First-principles data

Within r2SCAN+SOC, HfWVC3 (No. 164) (P-3m1 chemical order, 0% hetero-pairs) is found to have a calculated electronic band gap of 0.0 eV. Pb2BiTaO6 (No. 123) was studied in r²SCAN (remark: doubtful: it includes the strain energy of another functional's geometry), where its formation energy from the elements equals -1.7 eV atom⁻¹.